Simulation summary

ferrous molybdate (space group Cmcm); r2SCAN meta-GGA; average DOS within approximately ±0.4 eV of the Fermi level: 0.212 states/eV per atom; electron spin polarization in an energy window around E_F: -99.72 %; maximum local spin moment: 3.623 μ_B
RuCu3Al6 (space group P3m1); AM05; average DOS within approximately ±0.2 eV of the Fermi level: 0.205 states/eV per atom
Sb3Se4 (space group P63/m); DFT (PBEsol); average DOS within approximately ±0.4 eV of the Fermi level: 0.443 states/eV per atom
BiMgTlI₆ (space group P312); r2SCAN meta-GGA; bulk modulus B: 15 GPa
Al₄In₂CdLa (space group P4/mmm); HSE06 hybrid DFT; calculated E_g: 0.00 eV
Au₂TaNb₂ (space group I4/mmm); HSE06 hybrid DFT; volume: 17.5 Å³ per atom
Al₄Nb₂Lu (space group I4/mmm); HSE06 hybrid DFT; calculated E_g: 0.00 eV
CsPH (space group P1); AM05; E_form: -0.33 eV atom⁻¹